Compound	Space group	Case	Functional	Density of states within about 0.2 eV of the Fermi level [states/eV per atom]	Energy relative to the unstrained cell [meV/atom]	Mean in-plane stress, positive in tension [GPa]
NaLiBa₆N₂	P-6m2	(0001) plane strained biaxially by +2%	RPBE	0.679	3.969	0.744